crystal & space group & case & method & remark & formation energy [eV per atom] & expt. \\
\hline
indium iron cobalt nitride (In$_2$FeCo$_9$N$_3$) & P$\bar{3}$m1, trigonal & - & SevenNet-l3i5 (machine-learned potential) & - & 0.0 & - \\
MAX-phase Mo$_2$GaC & - & - & MS0 & - & -0.1 & - \\
Rh-Ni-Ag-Ti compound RhNiAgTi$_3$ & Amm2, orthorhombic & - & MACE-MPA-0 (machine-learned potential) & - & -0.3 & - \\
bismuth selenide (Bi$_4$Se$_3$) & C2/m, monoclinic & - & optB86b-vdW & doubtful: it includes the strain energy of another functional's geometry & -0.3 & - \\
Co-Pd-Au-Sn compound CoPdAu$_2$Sn$_4$ & C2/m, monoclinic & - & GGA-PBEsol & - & -0.3 & - \\
rubidium potassium titanium chloride (RbKTiCl$_6$) & I$\bar{4}$, tetragonal & - & HSE & - & -2.0 & - \\
Nb-Mn-Au compound Nb$_2$MnAu$_9$ & P4/mmm, tetragonal & - & HSE & doubtful: it includes the strain energy of another functional's geometry & 0.1 & - \\
HfFe4Ag & F-43m & - & r²SCAN & - & 0.0 & - \\
Au-Pd-Sn-Bi compound AuPd$_2$SnBi & P3m1, trigonal & - & MACE-MPA-0 (machine-learned potential) & - & -0.1 & - \\
strontium magnesium palladium silicide (SrMgPd$_2$Si$_2$) & P$\bar{3}$m1, trigonal & - & LDA & doubtful: it includes the strain energy of another functional's geometry & -0.7 & - \\
Ag-In compound AgIn$_5$ & I4/mcm, tetragonal & - & GGA-PBEsol & - & 0.0 & - \\
hexagonal dilithium peroxide & P6$_3$/mmc, hexagonal & P63/mmc before relaxation & MS2 & - & -1.5 & formation enthalpy -151.7 kcal/mol for Li2O2 (298 K) \\
Ta-V-Mn compound Ta$_4$VMn$_5$ & P4/mmm, tetragonal & - & r²SCAN & - & -0.1 & - \\
Ti-V-Cr-Ir compound Ti$_8$V$_3$CrIr$_4$ & Pm$\bar{3}$m, cubic & - & GGA-PBEsol & - & -0.6 & - \\
tantalum aluminum phosphide (Ta$_8$AlP$_3$) & P422, tetragonal & - & GGA-PBEsol & - & -0.6 & - \\
HfTaZr & P4/nmm & - & vdW-DF3-opt2 & doubtful: it includes the strain energy of another functional's geometry & 0.1 & - \\
Be4FeSi & F-43m & - & r²SCAN & - & -0.2 & - \\
cesium lutetium zinc fluoride (CsLuZnF$_6$) & P312, trigonal & - & r²SCAN & - & -3.4 & - \\
Ti-Ga compound TiGa$_2$ & Cmmm, orthorhombic & - & RPA@r2SCAN & doubtful: it includes the strain energy of another functional's geometry & -0.5 & - \\
V-Rh-Au compound VRhAu & I4mm, tetragonal & - & GGA-PBEsol & - & -0.2 & - \\
ZrCo6Pb4Si2 & P-6m2 & - & GGA-PBEsol & - & 0.1 & - \\
KHI$_2$ & R$\bar{3}$m, rhombohedral & - & PET-OMat-S+D3(BJ) (machine-learned potential) & - & -0.9 & - \\
Ni-Cu-Ga compound Ni$_3$Cu$_2$Ga & Cmmm, orthorhombic & - & r²SCAN & - & -0.2 & - \\
Cd$_2$SnGeP$_2$Bi$_2$ & C2, monoclinic & - & PET-OMat-S (machine-learned potential) & - & 0.1 & - \\
C$_{26}$H$_{26}$Br$_2$N$_2$Se$_3$ & P$\bar{1}$, triclinic & - & HSE06+D3(BJ) & doubtful: the cell isn't fully relaxed & 0.0 & - \\
Ba-La-Co compound BaLa$_2$Co & R$\bar{3}$m, rhombohedral & - & HSE & - & 0.1 & - \\
Sc$_6$IrTeSe & P$\bar{6}$2c, hexagonal & - & GGA-PBEsol & - & -0.9 & - \\
CH$_7$P$_7$S$_4$ & Pc, monoclinic & - & LDA & doubtful: it includes the strain energy of another functional's geometry & 0.1 & - \\
calcium molybdenum fluoride (CaMoF$_6$) & R$\bar{3}$m, rhombohedral & - & GGA-PBEsol & - & -2.9 & - \\
HfSn$_3$S$_6$Te$_2$ & P3m1, trigonal & - & rev-vdW-DF2 & - & -0.6 & - \\
tin cadmium telluride (Sn$_4$CdTe$_5$) & I4, tetragonal & - & r²SCAN & doubtful: it includes the strain energy of another functional's geometry & -0.3 & - \\
zirconium orthogermanate & Cmmm, orthorhombic & - & LDA & - & -2.8 & - \\